Simulation summary

EuPdH3(100) slab [#221], outermost layer EuH, subsurface PdH2 / DFT (r2SCAN) / work function: 2.54 eV